DFT results

ordered Sn₀.₂₅Si₀.₇₅ (P4̄m2, No. 115) (under 1 GPa) was studied in GFN1-xTB (tight binding), where its average volume per atom equals 24 A^3/atom.
Within MACE-MPA-0 (machine-learned potential), Al1 Cd1 Y1 (P6₃/mmc, No. 194) is found to have an average volume per atom of 23 A^3/atom.
Ca1 La2 N1 Si1 (P4/mmm, No. 123) was studied in PET-MAD-S 1.6 (machine-learned potential), where its average volume per atom equals 24 A^3/atom.
Within MACE-MPA-0 (machine-learned potential), C2 In1 V4 Zn1 (P6̄m2, No. 187) is found to have an average volume per atom of 13 A^3/atom.